Computed values

r2SCAN meta-GGA run on MgNi2Si2 (104) surface (I4/mmm), no spin finished: specific surface energy = 1.35 J m⁻²
r2SCAN meta-GGA run on Hf3Zr2Pb2B8 (0001) surface (P-6m2) finished: specific surface energy = 0.24 J m⁻²
r2SCAN meta-GGA run on sulvanite copper niobium sulfide (110) surface finished: specific surface energy = 0.65 J m⁻²
r2SCAN meta-GGA run on PbLa7GaAl7O24 (01-1) surface (P1) finished: specific surface energy = 1.46 J m⁻²
r2SCAN meta-GGA run on Mg2SeS (100) surface (Pnma) finished: specific surface energy = 0.43 J m⁻²
r2SCAN meta-GGA run on Sr2Rh3 (01-12) surface (R-3m) finished: specific surface energy = 0.53 J m⁻²
r2SCAN meta-GGA run on Ti3BO (810) surface (Pnma) finished: specific surface energy = 2.50 J m⁻²
r2SCAN+rVV10 run on Pt2GaAl (010) surface (P21) finished: specific surface energy = 1.65 J m⁻²
r2SCAN meta-GGA run on Ta6W5Hg2 (I4/mmm), (001) surface finished: specific surface energy = 0.58 J m⁻²
r2SCAN+rVV10 run on K2Sc6Te9 (P-62m), (0001) surface finished: specific surface energy = 0.34 J m⁻²
r2SCAN meta-GGA run on Hf5Si3 (10-12) surface (P63/mcm) finished: specific surface energy = 2.03 J m⁻²
r2SCAN meta-GGA run on CoRuP2 (102) surface (Pmc21), no spin finished: specific surface energy = 1.49 J m⁻²